| Formula | Symmetry | Functional | Computed energy gap [eV] |
|---|---|---|---|
| Ni2PtFe3 | P4/mmm, No. 123 | HSE06 | 0.0 |